DFT results

Li2GaAlO4 (No. 166) / r²SCAN / G-modulus 100 GPa / Young's modulus (Y) 245 GPa
ordered Mg0.5Cd0.5Te (No. 166) / r2SCAN+rVV10 / G-modulus 28 GPa / Young's modulus (Y) 72 GPa
CaAl2P2 (No. 194) / r2SCAN+rVV10 / G-modulus 52 GPa / Young's modulus (Y) 127 GPa
Sc7As3Se (No. 156) / r²SCAN / G-modulus 39 GPa / Young's modulus (Y) 98 GPa
Hf4ZnC3Bi (No. 11) / r²SCAN / G-modulus 97 GPa / Young's modulus (Y) 237 GPa
Re10OsC3N2 (No. 156) / r²SCAN / G-modulus 252 GPa / Young's modulus (Y) 630 GPa
Cs2CrO4 (C2/m) / r2SCAN+U / G-modulus 7 GPa / Young's modulus (Y) 19 GPa
PbSn3(SO4)4F8 (No. 1) / r2SCAN+rVV10 / G-modulus 33 GPa / Young's modulus (Y) 81 GPa
ZnSnS2Cl2 (P-3m1) / r2SCAN+rVV10 / G-modulus 17 GPa / Young's modulus (Y) 44 GPa
Zr3Si2As4 (Pnma) / r²SCAN / G-modulus 86 GPa / Young's modulus (Y) 210 GPa
PbCe2ThGe4O16 (C2) / r²SCAN / G-modulus 59 GPa / Young's modulus (Y) 159 GPa
HfTi2SbN2 (No. 194) / r²SCAN / G-modulus 66 GPa / Young's modulus (Y) 178 GPa
Hf12Ga4Sn5B12 (No. 150) / r²SCAN / G-modulus 110 GPa / Young's modulus (Y) 266 GPa
In4Nb3O6 (P21/m) / r2SCAN+rVV10 / G-modulus 48 GPa / Young's modulus (Y) 122 GPa
Ag2MgGeSe4 (No. 111) / r2SCAN+rVV10 / G-modulus 13 GPa / Young's modulus (Y) 37 GPa
Ag8Cu8Al15TcS32 (No. 81) / r²SCAN / G-modulus 28 GPa / Young's modulus (Y) 75 GPa